Simulation summary

[HSE06] glassy Si₀.₇₂La₀.₂₈O₁.₄₅N₀.₂₈ (remark: a learned potential made the glass): computed gap with tail states = 4.96 eV
[HSE06] amorphous La65Si35 oxynitride with 20% N (remark: a learned potential made the glass): computed gap with tail states = 4.27 eV
[HSE06] amorphous La65Al35 oxide (remark: a learned potential made the glass): computed gap with tail states = 5.03 eV
[r²SCAN] amorphous Al40.5Y26Si18.5Ta15 oxide (remark: a learned potential made the glass): computed gap with tail states = 4.06 eV
[HSE06] glassy SiO₂–Al₂O₃–MgO (90.1 mol% SiO₂, 4.7 mol% Al₂O₃, 5.2 mol% MgO) (remark: a learned potential made the glass): computed gap with tail states = 5.84 eV
[HSE06] glassy La₀.₄Si₀.₃₅Ta₀.₂₅O₀.₉₆N₀.₆₄ (remark: a learned potential made the glass): computed gap with tail states = 3.60 eV
[HSE06] amorphous Si44.5Al40.5Y15 oxide (remark: a learned potential made the glass): computed gap with tail states = 5.56 eV
[HSE06] glassy Al₂O₃–La₂O₃–SiO₂–Ta₂O₅ (34.8 mol% Al₂O₃, 30.9 mol% La₂O₃, 28.3 mol% SiO₂, 6 mol% Ta₂O₅) (remark: a learned potential made the glass): computed gap with tail states = 5.50 eV